Calculated properties

1. trigonal Li2Zn11Ni9Mn2O24 in P-3m1, #164: r²SCAN+U ΔHf -1.5 eV atom⁻¹
2. rhombohedral Ba2AuN in R-3m, #166: DFT (r2SCAN) ΔHf -0.7 eV atom⁻¹
3. orthorhombic TmV17B36 in Pmmm, #47: DFT (r2SCAN) ΔHf -0.8 eV atom⁻¹
4. trigonal neodymium dioxymonocyanamide (Nd2O2(CN2)) in P-3m1, #164: r²SCAN+D4 ΔHf -2.3 eV atom⁻¹
5. rhombohedral AlGeTe in R-3m, #166: vdW-DF3-opt2 ΔHf -0.3 eV atom⁻¹
6. monoclinic La2C2N in C2/m, #12: DFT (r2SCAN) ΔHf -0.8 eV atom⁻¹
7. triclinic NaY15In15AsO48 in P1, #1: hybrid DFT (HSE06) ΔHf -2.5 eV atom⁻¹
8. double perovskite NiMnIn2O6: r²SCAN+U ΔHf -1.8 eV atom⁻¹